When N<sub>2</sub>H<sub>4</sub>* → NH<sub>2</sub>NH* + H* on Mo(110) already carrying 1.7 × 10¹⁴ (CH<sub>3</sub>)<sub>3</sub>CN/cm² (1.75 nm² cell) is calculated with r2SCAN+rVV10//rev-vdW-DF2 (remark: the same calculation in rev-vdW-DF2 missed its lab check on clean surfaces' barriers), the activation barrier from the adsorbed reactant is 0.53 eV and the reverse activation barrier from the separately adsorbed products is 1.97 eV.
When the H-transfer step from adsorbed CH<sub>2</sub>CCH to the W(110) surface, CH<sub>2</sub>CCH* → CHCCH* + H* is calculated with rev-vdW-DF2 (remark: this method missed its lab check), the activation barrier from the adsorbed reactant is 0.92 eV.
We ran RPBE//rev-vdW-DF2 on the reaction CH3C(C)C(CH2)CH3* → CH3C(C)C(CH)CH3* + H* on Ru(0001) and found that its activation barrier from the adsorbed reactant is 0.21 eV.
When CH<sub>3</sub>C(CH<sub>2</sub>)NCH* → CH<sub>2</sub>C(CH<sub>2</sub>)NCH* + H* on the Si-terminated CoSi<sub>2</sub>(111) surface is calculated with r2SCAN+rVV10//rev-vdW-DF2 (remark: the same calculation in rev-vdW-DF2 missed its lab check), the activation barrier from the adsorbed reactant is 1.15 eV.